Simulation summary

Task: estimate the PET-OMat-S (machine-learned potential) result for Ni3AgAl2 [P4/mmm].
Answer: cell volume per atom 12.7 Å³/atom

Q: What does SevenNet-0 (machine-learned potential) give for Ti4HF7 [P-43m]?
A: The ΔEf is -2.35 eV/atom.

Q: What does DD-r2SCANH give for hexagonal Gd2O3 [P-3m1] (remark: doubtful: the k-points may have missed a band edge, or a crossing of bands)?
A: The calculated largest eigenvalue gap in the neighborhood of the Fermi level is 6.077 eV and the calculated occupied-unoccupied gap is 6.077 eV.
Experiment gives Gd2O3 (Ia-3) a band gap of 5.3 eV (approximate).

Q: What does r2SCAN+D3(BJ) give for the (010) surface of Ba2IrO3 [Immm] (4.0 Å film) (remark: doubtful)?
A: The E_vac − EF is 1.69 eV.

Task: estimate the DFT-HSE06 result for MgBeSn2As4 [I-4].
Answer: ΔEf -0.31 eV/atom

Q: What does DFT (LDA) give for a sheet of TiS3 [Cmcm] (3 layers)?
A: The IP is 5.31 eV.

Task: estimate the DFT-r2SCAN result for the (100) face of CaNiSiGe2 [I4mm] (8.4 Å slab).
Answer: E_vac − EF 4.19 eV

Task: estimate the WC result for a neutral Zn-site vacancy (V_Zn) (site 2 of 2) in Mg3Cd3Zn2S8 [P-4] (32-atom simulation cell) (remark: doubtful: the cell, or its vacuum, may be too small for this result).
Answer: calculated largest eigenvalue gap in the neighborhood of the Fermi level 1.511 eV and calculated occupied-unoccupied gap 0.304 eV

Q: What does DFT-HSE06 give for FeIr2Ni8 [C2/m]?
A: The calculated bandgap energy is 0.00 eV.

Task: estimate the MACE-MPA-0 (machine-learned potential) result for Fe2Rh8Zn2Sn3Pb [I4/mmm].
Answer: transverse wave speed cT in a polycrystalline solid 1.964 km/s and elastic-constant Debye temperature TD 264.8 K

Task: estimate the TM result for Ca2Cu4ZnGe3 [P-4m2].
Answer: density of states within about 0.4 eV of the Fermi energy 0.408 states/eV per atom

Task: estimate the PET-MAD-S 1.6 (machine-learned potential) result for Ca3Zn4 [Immm].
Answer: B0 34 GPa